Simulation summary

formula & symmetry & case & theory & remark & isotropic HFCC for ¹³C [MHz] & ¹³C anisotropic hyperfine parameter b (A∥ = a + 2b) [MHz] & spin density integrated over the atom's Voronoi cell [electrons] \\
\hline
diamond (carbon) & - & substitutional Be (Be$_{C}$), charge -1, spin 1/2, about C3v symmetry, nucleus: C with 4 C at 1.53 to 1.55 Å, 4.02 Å from the atom with the most spin, mean of 3 alike & PBEsol on HSE06 geometries & - & 5.72 & 2.92 & 0.020 \\
4H-silicon carbide & P6$_{3}$mc, no. 186 & B at the C position next to Mg at the Si position (B$_{C}$–Mg$_{Si}$), 4H polytype, charge 0, spin 1/2, on the hexagonal site of Si and the quasi-cubic site of C, about C1 symmetry, nucleus: C with 3 Si at 1.83 to 1.85 Å and 1 Mg at 2.07 Å, 3.43 Å from the atom with the most spin & PBEsol on HSE06 geometries & this charge is never the stable one & 7.35 & 9.44 & 0.096 \\